Compound	Case	Method	Remark	Change in spin moment of the ferromagnetic slab upon adsorption [μB per molecule]
bare Ni(111) surface	ordered monolayer of the alkyne C14H26 (R-C≡CH → RCC* + ½ H2, R = dodecyl), 5.5 × 10¹⁴ molecules/cm², 2 per cell	BEEF-vdW on rev-vdW-DF2 geometries	not checked against measurements; uncertain by about 0.2 μB	-1.0